Calculated properties

| Compound | Symmetry | System | Theory | Calculated band gap [eV] |
|---|---|---|---|---|
| BaAsF | Cmcm | -1% biaxial strain in the (001) plane | r²SCAN | 0.0 |
| RbKMg₂P₂ | P4mm, No. 99 | - | HSE06 | 2.4 |